Computed values

Si₂CGe in P3m1 by DFT (PBEsol) => N(E) within ~0.4 eV of EF 0.215 states/eV per atom
PtTe(112̄0) surface in R3̄m, 7.9 Å thick layer by DFT (PBE) => surface energy per unit area 0.73 J/m^2
3C-SiC in F-43m, (110) surface, 9.3 Å film, hydrogen-capped by DFT-LDA => IP 5.24 eV
Cd₃Br₄Cl₂ in P1̄, nanosheet, thickness 1 layer by DFT-LDA => IP 7.54 eV
Mg₂HgZnO₄(0 1 0) surface in Amm2, 15.9 Å thick layer by PBE+D3 (remark: doubtful: it includes the strain energy of another functional's geometry) => surface energy per unit area 0.92 J/m^2
Ag3In2Sn in P4/mmm by DFT (PBEsol) => N(E) within ~0.4 eV of EF 0.352 states/eV per atom
Zr₃CN₂(101̄0) surface in P3̄m1, 8.5 Å thick layer by DFT (PBEsol) => N(E) within ~0.2 eV of EF 0.335 states/eV per atom
LaPdCu₄ in R3m, In_Pd, 1 out of 4 by DFT (PBE) => N(E) within ~0.4 eV of EF 0.426 states/eV per atom
Bi₂InSbTe₆, nanosheet by DFT (PBEsol) => computed maximum bandgap in the neighbourhood of the Fermi energy 0.349 eV, computed HOMO-LUMO gap 0.349 eV
MgCdZn3S5 in R3m, (11-20) surface, 7.7 Å film by WC => IP 6.19 eV
Sb₄S₃Te₃ in C2/m, nanosheet, thickness 1 layer by PBE+D3(BJ) => effective mass of electrons 0.13 m₀
WGeSi(1 1 0) surface in I4mm, 9.2 Å thick layer by PET-OMat-S (machine-learned potential) => surface energy per unit area 1.72 J/m^2
Ge₃Si₃N₈ in Pm, neutral V_Si (site 2 of 3), pure-element reservoirs, 42-atom supercell by WC (remark: doubtful: it includes the strain energy of another functional's geometry) => ΔEf 11.21 eV
Fe₄SbAs in P4mm by DFT (PBE) => N(E) within ~0.4 eV of EF 0.976 states/eV per atom, spin polarisation in the vicinity of the Fermi level -35.40 %, largest local spin magnetic moment μ_spin 2.504 Bohr magnetons
In(0 0 1) surface in Cmce, 7.6 Å thick layer by DFT (PBEsol) => average nearest-neighbor distance 3.047 angstrom, film thickness t from the outermost nuclear positions 5.189 angstrom, separation of the closest pair of atoms 3.019 angstrom
rocksalt KCl(0 0 1) surface, 9.4 Å thick layer by DFT (PBE) (remark: doubtful: it includes the strain energy of another functional's geometry) => surface energy per unit area 0.16 J/m^2; vs observed: surface energy = 0.11 J/m² ((001) face, extrapolated to 0 K, cleavage or contact angle)
HfZrTi₂O₈ in Pm by DFT (PBE) (remark: doubtful: it includes the strain energy of another functional's geometry) => enthalpy of mixing ΔH_mix from the Pmc21 end members HfTiO₄ and ZrTiO₄ 0.051 meV atom⁻¹
InGaAl₂O₆ in Cm, Si_In, 1 out of 4 by r2SCAN+rVV10 (remark: doubtful: it includes the strain energy of another functional's geometry) => substitutional energy -0.53 eV
SrZnNF in P4/nmm, La_Sr, 25% La doping by DFT (PBEsol) (remark: doubtful) => net spin magnetisation per cell 0.199 Bohr magnetons, largest local spin magnetic moment μ_spin 0.062 Bohr magnetons
delta′-NbN by DFT (PBE) => N(E) within ~0.4 eV of EF 0.215 states/eV per atom
InAlS3 in Cm by PBE+D3(BJ) => cell parameter a 6.305 angstrom, unit cell dimension b 3.666 angstrom, unit cell dimension c 8.919 angstrom, ρ 3.834 g cm⁻³, average nearest-neighbor distance 2.396 angstrom, conventional-cell β 90.30 deg
ZrPtGe₂(1 0 0) surface in Pmn2₁, 4.1 Å thick layer by DFT (PBE) => N(E) within ~0.2 eV of EF 0.590 states/eV per atom
ScNi₂Al₃ in P3̄m1 by DFT (PBEsol) => atomic volume 14.3 Å³ per atom
KNaTaAsO6 in F-43m by HSE06 hybrid DFT => computed band gap Eg 3.65 eV